DFT results

According to HSE06 hybrid DFT, NiTa2O6 (P42/mnm) has a formation energy per atom of -2.65 eV atom⁻¹.
At the DFT-LDA level, ordered Ga0.625Al0.375Sb (Cm) (remark: doubtful: it includes the strain energy of another functional's geometry) shows a formation energy per atom of -0.13 eV atom⁻¹.